DFT results

Task: estimate the RPBE//rev-vdW-DF2 result for the reaction Ru(EtCp)(dmpd)* → Ru(dmpd)* + (EtCp)* on Ru(10-15) precovered with 1.2 dmpd per nm² (1.69 nm² cell, dmpd: 2,4-dimethylpentadienyl) (remark: the barrier may be far too high, as the path may not begin at the reactant's lowest pose; the clean surface's value is doubtful; it binds differently on the clean surface).
Answer: transition-state energy relative to that on the clean surface, both referenced to the gas phase 3.87 eV